With HSE06 hybrid DFT, we obtain for AlLuF$_{6}$ (Fm-3m) a heat of formation of -4.0 eV atom⁻¹.